Ag2LiAsTe2Se2 in C2 was studied in DFT-PBEsol, where its formation energy equals -0.16 eV/atom. Hf3ZrO8 (hafnium zirconium oxide) in I-42m, no. 121 was studied in DFT-PBEsol, where its formation energy equals -3.62 eV/atom. Y3H3I2ClBr3 in Cm, no. 8 was studied in HSE06+D3(BJ), where its formation energy equals -1.85 eV/atom. Within DFT (LDA), Be3Hg3S4Se2 in P3m1, no. 156 (remark: doubtful: it includes the strain energy of another functional's geometry) is found to have a formation energy of -0.48 eV/atom. CaMgIn4O8 (calcium magnesium indium oxide) in Pm, no. 6 was studied in DFT-PBEsol, where its formation energy equals -1.85 eV/atom. Mg2CdZnTeSe3 in Pmm2, no. 25 was studied in DFT (LDA), where its formation energy equals -0.80 eV/atom. MoBiAs (molybdenum bismuth arsenide) in Cmc21, no. 36 was studied in vdW-DF3-opt2 (remark: doubtful: it includes the strain energy of another functional's geometry), where its formation energy equals 0.22 eV/atom. Within WC, Zr2TiZn intermetallic in P4/mmm, no. 123 is found to have a formation energy of -0.13 eV/atom. Ag2SnSTe2 in P3m1, no. 156 was studied in hybrid DFT (HSE06), where its formation energy equals -0.10 eV/atom. In2BNP2 in Cm, no. 8 was studied in DFT-PBEsol, where its formation energy equals -0.09 eV/atom. Within RPA@r²SCAN, HfSnO4 (hafnium tin oxide) in I-4m2, no. 119 is found to have a formation energy of -2.76 eV/atom. Within HSE06+D3(BJ), Ca4I5Cl3 in Cm, no. 8 is found to have a formation energy of -2.34 eV/atom.